* tetragonal ScPd2 (space group I4/mmm), (103) face: r²SCAN γ_surf 1.40 J/m²
* trigonal CoIr2 (space group P-3m1), (01-11) face: r²SCAN γ_surf 2.36 J/m²
* TaW4GeB2 (space group I4/mcm), (114) surface: r²SCAN γ_surf 2.77 J/m²
* ZrNi4As2 (space group P42/mnm), (201) surface: r²SCAN γ_surf 1.63 J/m²